Simulation summary

compound, symmetry, case, method, remark, result
rutile-structured SnO₂ (110) surface without adsorbates, -, "etch step CF4(g) → CF3 (on 1 O) + F (on 1 Sn) (CF4 breaking its C-F bond), 1.29 nm² supercell", r2SCAN+rVV10, not checked against measurements; sensitive to the slab's thickness, activation energy E_a with respect to the adsorbed reactant state 1.84 eV; transition-state energy relative to the separated reactants 1.36 eV; ΔE‡_rev 3.40 eV; overall activation barrier ΔE‡ (largest uphill difference between any state and a subsequent one) 1.84 eV
Rh(CH₂CHCH₂)(CO)₂* → Rh(CO)₂* + CH₂CHCH₂* on Rh(100), -, -, harmonic transition-state theory on rev-vdW-DF2, this method missed its lab check on barriers; it probably has a faster way to split, "log10 of the forward rate constant in s⁻¹ at 200 °C 11.5; log10 of the forward rate constant in s⁻¹ at 300 °C 11.9; log10 of the forward rate constant in s⁻¹ at 400 °C 12.2; log10 of the site-normalized backward rate constant in s⁻¹ at unit coverages, 300 °C 7.8; reactive sticking coefficient at 300 °C (log10) 0.0"
hydroxylated α-Al₂O₃(0001) termination with 15.3 μ-OH/nm², -, "surface O atom (bonded to H and 2 Al, and to Al of the adsorbate; donating 2 H bonds to O; level with the adsorbate-free surface's top heavy atom) beside the adsorbed product of the step O-AlMe(OiPr)* + H2O2 → O-Al(OMe)(OiPr)* + H2O (earlier: AlMe2(OiPr) monomer binds at O-H and loses Me as CH4), adsorbate coverage of 0.73 per nm²", HSE06 ΔSCF on r2SCAN+rVV10 geometries, "its lab check passed, but had no case like this; the product may have lower forms", "O 1s binding energy (referenced to the vacuum level of the adsorbate-free surface, calibrated to one measured line) 535.72 eV; O 1s CLS relative to the substrate component 1.57 eV"
C substituting for Si close to the interface between Al₂O₃ and 4H-SiC(0001), -, "4.2 Å into 4H-SiC from interface 1 (Si face, (0001), 4H-SiC/Al₂O₃), site bonded to 4 C", TASK, one site in one model; shallow levels aren't counted, stable charge state q for all Fermi levels in the 4H-SiC gap 0.00 e
"B-Lu codoped zincblende AlN with 16.7% and 16.7% of the cations replaced, respectively", -, "zero stress, one Al₃₂B₈Lu₈N₄₈ special quasirandom structure (SQS)", r2SCAN+rVV10, -, mean Bader net atomic charge on aluminum 2.48 e; mean Bader net atomic charge on lutetium 1.93 e; mean Bader net atomic charge on boron 2.22 e; mean Bader net atomic charge on nitrogen -2.35 e
intact Si–O bond near the interface between HfO₂ and Si(001), -, "0.4 Å into the Si from interface 1, the upper (001) face of Si against HfO2, total charge 0, reaction: among the atoms of Si-O + HF, a step that breaks Si-O, Hf-O, O-Hf, O-H, Hf-F, Hf-O, O-Hf, Hf-O and Hf-F and forms Si-F, O-H, O-Hf, O-Hf, Hf-O, Hf-O and O-Hf", HSE06 hybrid DFT, one path at one site in one model; may include a change elsewhere in the stack; not checked against measurements, reaction energy 2.31 eV
the aqueous cleavage of the Si-Si bond of Si(SiH3)(OH)2-SiH3 (a cluster model of silicon) by water, -, "4 further explicit waters, in pure water, direct path with no adduct", B3LYP-D4/C-PCM, this method missed its lab check, Gibbs free energy increase at 25 °C between the two points that define the ωB97M-V barrier 99.1 kJ/mol
tetragonal HfSiO₄, No. 141, "Ti atom occupying a Hf lattice site next to a P atom occupying a Si lattice site, charge -2, spin 1/2, about C1 symmetry, nucleus: P with 3 O at 1.56 to 1.59 Å and 1 Si at 2.30 Å, part of the defect, 2.95 Å from the atom with the most spin", r2SCAN on HSE06 geometries, -, integrated spin magnetization in the atom's Voronoi volume 0.001 electrons
α-quartz SiO₂(10-10) with 7.6 vicinal OH/nm², -, "C atom (bonded to 3 H and Al; C-Al 1.97 Å) of intact adsorbed AlMe3, adsorbate coverage of 0.76 per nm²", r2SCAN ΔSCF on r2SCAN+rVV10 geometries, "its lab check passed, but had no case like this", "C 1s binding energy (referenced to the vacuum level of the adsorbate-free surface, calibrated to one measured line) 288.32 eV"
an O vacancy with added 2 H near the interface of SiO2 on the polar faces of GaN, -, "0.7 Å into the amorphous SiO2 from interface 1, the Ga face, (0001), of GaN against SiO2", HSE06 hybrid DFT, one site in one model; not checked against measurements, binding energy (positive if bound) relative to 2 separate atoms of interstitial H 3.9 Å into the amorphous SiO2 (Fermi level at mid-gap of GaN) -1.08 eV; binding energy (positive if bound) relative to 2 separate atoms of interstitial H 3.9 Å into the amorphous SiO2 (Fermi level at the CBM of GaN) 1.90 eV
rearranged form of amorphous Si3N4 with F and NH, -, "one impact of a neutral 25 eV Cl atom, incident along the normal, on a line that passes 1.77 Å from H 0.7 Å above the top and 1.30 Å from N at the top, slab at 0 K, at the moment of the greatest force on the projectile", RPBE on r2SCAN geometries, "not checked against measurements; one trajectory, not a mean; a learned potential made the glass", system potential energy measured from that of the unperturbed target and the free projectile 11.01 eV
ordered Hf₀.₅Zr₀.₅O₂, No. 7, "H in an interstitial position next to a Ti atom occupying a Hf lattice site, polar orthorhombic phase, Hf and Zr in alternate (001) planes, charge -2, spin 1/2, about C1 symmetry, nucleus: Zr with 7 O at 2.05 to 2.25 Å, 3.42 Å from the atom with the most spin", r2SCAN on HSE06 geometries, not checked against measurements, quadrupole interaction constant eQV_zz/h for zirconium-91 -20.8 MHz
reaction Ti(CH3CH(CH2)CH3)CpCl2* → TiCpCl2* + CH3CH(CH2)CH3* on Al-terminated γ-TiAl(110), -, -, optB88-vdW//rev-vdW-DF2, "the same calculation in rev-vdW-DF2 missed its lab check; a lower path, on which other bonds change too, may exist", activation energy (E_a) relative to the adsorbed reactant state 0.78 eV
diffusion of the pair of substitutional Cl and a vacancy on Cu sites in bulk θ-CuAl2, -, -, DFT (PBEsol), "not checked against measurements; the defect's lowest form includes an antisite, and might come apart; a path might leave an antisite behind", diffusion barrier 1.33 eV
Si(001)-(2×1) with all other surface sites capped by H, -, "reaction Si2Cl6(g) → Si2Cl5* + Cl* (dissociative adsorption) at neighbouring atoms of two dimers in one row (bare Si and bare Si), surface cell area 2.36 nm²", transition-state theory on RPBE//r2SCAN+rVV10, r2SCAN+rVV10 missed its lab check on barriers, "log₁₀ of the rate of crossing the barrier from the gas, per free site, in s⁻¹, at p = 1 Torr and T = 400 °C -7.4; log₁₀ of the rate of crossing the barrier from the gas, per free site, in s⁻¹, at p = 1 Torr and T = 600 °C -5.7; log₁₀ of the rate of crossing the barrier from the gas, per free site, in s⁻¹, at p = 1 Torr and T = 800 °C -4.5; log₁₀ of the rate of crossing the barrier from the gas, per free site, in s⁻¹, at p = 1 Torr and T = 1000 °C -3.7"
gaseous Sc(OAc)3, -, name: tris(acetato)scandium, binary-encounter-Bethe (BEB) theory on Hartree-Fock orbitals with an ωB97M-V threshold, not checked against measurements, total cross section for ionization by electron impact at 12 eV 0.240 Å²; total cross section for ionization by electron impact at 15 eV 1.38 Å²; total cross section for ionization by electron impact at 20 eV 5.26 Å²; total cross section for ionization by electron impact at 30 eV 12.6 Å²; total cross section for ionization by electron impact at 50 eV 19.9 Å²; total cross section for ionization by electron impact at 70 eV 22.4 Å²
bare RuAl(110), -, "ordered monolayer of the phosphonic acid C8H19O3P (R-PO(OH)2 → RPO3* + H2, R = octyl), 3.99 molecules per nm², 1 per cell", optB88-vdW on rev-vdW-DF2 geometries, not checked against measurements; r2SCAN+rVV10's magnetism here may be an artefact; noisy by about 0.05 eV, substrate work function before coating 4.92 eV
amorphous In-Ga-Zn-O (In:Ga:Zn = 10:1:1), -, "O atom (bonded to 3 In; 3.64 Å from the defect) at interstitial H (charge -1; as H on metal; nearest metals Zn at 1.9 Å, Ga at 2.0 Å, In at 2.1 Å, In at 3.1 Å and In at 3.1 Å)", r2SCAN meta-GGA, such values missed their lab check; a learned potential made the glass; usually not the lowest form at this charge, C_Q (e²qQ/h) of ¹⁷O 3.83 MHz; EFG asymmetry parameter η 0.80
"V_As near the In₀.₅Al₀.₅As/In₀.₅Ga₀.₅As(001) interface, with the In₀.₅Al₀.₅As pseudomorphic", -, "8.1 Å from interface 2 on the In₀.₅Al₀.₅As side, at a site with 2 Al and 2 In nearest neighbours", HSE06 hybrid DFT, one site in one model; one charge is only metastable; this method missed its lab check; includes rebonding, "vertical charge transition level above the In₀.₅Ga₀.₅As VBM (charge 0 → -1) 1.16 eV; E_rel (q: 0 → -1, after the vertical transition) 0.50 eV; vertical charge transition level above the In₀.₅Ga₀.₅As VBM (charge -1 → 0) 0.11 eV; E_rel (q: -1 → 0, after the vertical transition) 0.55 eV; mass-weighted atomic displacement on charge capture or emission, ΔQ (0/-1) 11.5 amu^½ Å"
gas-phase dissociation V(NtBu)Cl3 → V(NtBu)Cl2 + Cl, -, -, PBE0-D3(BJ)//ωB97X-D3(BJ), not checked against measurements; the double hybrid and the other functionals disagree, D_0 3.43 eV
"P-doped CdTe (F-43m, 4.5×10²⁰ cm⁻³, 3.12% of Te sites substituted)", -, "periodic doping, neutral charge state, lattice vectors held at pristine r2SCAN+rVV10 values, SOC off", HSE06 on r2SCAN geometries, this method missed its lab check, "Burstein–Moss shift ΔE_BM (undoped host, rigid bands, same hole concentration) 0.262 eV; optical effective mass m*_opt (undoped host, rigid bands, same hole concentration) 0.593 m_0; rigid-band unscreened plasma energy of the pristine host at equal hole density 1.02 eV"
surface reaction CH₃OH(ads) + O(ads) → CH₃O(ads) + OH(ads) on Ru(10-15) bearing 8.9 preadsorbed O per nm², -, 1.35 nm² surface supercell, RPBE//rev-vdW-DF2, "the layer rearranges into a higher form than its reference, and a lower one may exist; the search may have missed a lower arrangement of the layer; the top lies below the separated reactants or products", E_TS − E(separately adsorbed products) 0.25 eV; difference in gas-referenced transition-state energy between the covered and clean surfaces (covered − clean) 0.73 eV
4H-SiC, No. 186, "Pd atom occupying a Si lattice site, 4H polytype, charge -2, spin 1, on the hexagonal site of Si, about C3v symmetry, nucleus: C with 3 Si at 1.81 to 1.83 Å and 1 Pd at 2.09 Å, 2.09 Å from the atom with the most spin, mean of 3 alike", HSE06 hybrid DFT, the ground state is unsure, principal ¹³C hyperfine coupling constant of smallest magnitude 7.23 MHz; principal ¹³C hyperfine coupling constant of intermediate magnitude 10.1 MHz; principal ¹³C hyperfine coupling constant of largest magnitude 38.7 MHz; core contribution to A_iso(¹³C) -12.5 MHz
"beryllium-doped Hf₀.₅Zr₀.₅O₂ in the polar Pca2_1 phase, Be on 3.12% of cation sites with compensating V_O on 1.56% of O sites", -, "(111) film, ε_xx = ε_yy = 0%, single SQS cell (Zr₁₆Hf₁₅BeO₆₃), lowest unconstrained switching pathway found, 32 f.u. switched", DFT-LDA, not checked against measurements, switching barrier E_b 25.6 meV per formula unit
reaction AlH(iPr-amd)* → Al(iPr-amd)* + H* on Al/Cu-terminated η2-CuAl(001) (axes b < c < a), -, "iPr-amd: N,N'-diisopropylacetamidinate", RPBE//rev-vdW-DF2, "the barrier may be far too high, as the path may not begin at the reactant's lowest pose; the top lies below the separated reactants or products", activation energy (E_a) relative to the adsorbed reactant state 0.12 eV
monoclinic HfO₂, No. 14, "Ti atom occupying a Hf lattice site next to an Al atom occupying a Hf lattice site, charge 0, spin 1/2, about C1 symmetry, nucleus: O with 1 Ti at 1.89 Å and 2 Hf at 2.12 to 2.21 Å, 2.65 Å from the atom with the most spin", HSE06 hybrid DFT, "a lower, rearranged state exists; the sign means little, as η is near 1", ¹⁷O quadrupole coupling constant 1.98 MHz; EFG asymmetry parameter η 0.95
monoclinic ZrO₂, No. 14, "H in an interstitial position next to a Nb atom occupying a Zr lattice site, charge state +1, C1 symmetry", HSE06 at r2SCAN's lattice, -, H-O bond distance at the defect site 0.975 Å; H...O separation between the hydrogen of the defect and the closest acceptor it points towards 1.938 Å
a-InGaO (In:Ga = 1:2), -, "Ga atom (neighbours O at 1.91, 1.93, 1.94, 2.03, 2.09 and 2.20 Å; nearest metal Ga at 2.78 Å; 3.76 Å from the defect) at an O vacancy (charge +2; the missing O was bonded to 3 Ga; nearest metals Ga at 1.9 Å, Ga at 2.2 Å, Ga at 2.6 Å, In at 2.8 Å and Ga at 3.1 Å)", HSE06 on r2SCAN geometries, such values missed their lab check; a learned potential made the glass; includes a lasting rearrangement of the glass, ⁷¹Ga quadrupolar coupling constant C_Q -19.1 MHz; EFG asymmetry parameter η 0.63
"lone Cu adatom on the Cr-alloyed Ta(110) surface, with Cr in 25% of top-layer sites", -, -, DFT (PBEsol), the same calculation in r2SCAN+rVV10 missed its lab check on metal adatoms; the added element's arrangement is assumed, "adatom adsorption energy E_ads (gas-phase atom as zero, negative if bound) -4.092 eV"
single In adatom at a square-microfacet (A-type) step on the Zn(0001) surface, -, -, transition-state theory on PBEsol with r2SCAN+rVV10's prefactor, "the same calculation in r2SCAN+rVV10 missed its lab check on barriers; the prefactor is assumed, and may be tenfold off; only a scale, as the barrier is under 3 kT", step-down rate per path via exchange with a step-edge atom at 400 °C 1e+11 s⁻¹
polar orthorhombic (Pca21) ZrO2 with Sc on 6.25% of the cation sites and W on 3.12% of the cation sites, -, "stress-free, one quasi-random Zr29Sc2WO64 cell, uniform polarization reversal through the tetragonal structure", HSE06 on r2SCAN+rVV10 geometries, not checked against measurements, switching barrier E_b 34.5 meV per formula unit
"hexagonal La₂O₃ (0001), bare before modification, with 0.8 O/nm² substituted by 2 Cl each", -, "reaction O(surface) + 2 HCl(g) → 2 Cl(surface) + H2O(g), surface unit cell of 1.20 nm²", rev-vdW-DF2//r2SCAN+rVV10, not checked against measurements, ΔE_r averaged over coverage from 0 to this value -2.32 eV